First-principles data

orthorhombic Pb2Sn2CGe3 (Pmm2, #25) | MS2 (remark: doubtful: it includes the strain energy of another functional's geometry) | formation energy: 0.5 eV/atom
tetragonal Au3YGe (P4mm, #99) | PET-MAD-S 1.6 (machine-learned potential) | formation energy: -0.5 eV/atom
cubic AuPdZr2 (Fm-3m, #225) | rSCAN (remark: doubtful: it includes the strain energy of another functional's geometry) | formation energy: -0.5 eV/atom
orthorhombic AuPt5 (Cmmm, #65) | MACE-MPA-0 (machine-learned potential) | formation energy: 0.0 eV/atom